low-density amorphous InGaZnO4 (5.53 g/cm³), O atom (bonded to 1 In, 1 Ga and 2 Zn; to 1 In and 2 Ga without the defect; 2.90 Å from the defect) at interstitial H (charge -1; as a hydroxyl; nearest metals Zn at 2.4 Å, Ga at 2.5 Å, In at 2.5 Å, In at 2.8 Å and Ga at 3.2 Å) | r2SCAN meta-GGA (remark: not checked against measurements; a learned potential made the glass; metals trap two of the electrons, and in HSE06 such forms are almost never as stable as charge +1; includes a lasting rearrangement of the glass; without the cell's charged background, about 0.2 eV higher per unit of positive charge; with the core hole its sign may differ) | O 1s XPS binding energy shift (initial-state approximation) referenced to the mean of all O sites in the defect-free film: -0.29 eV | initial-state O 1s core-level binding energy shift relative to the same atom in the defect-free structure: -0.29 eV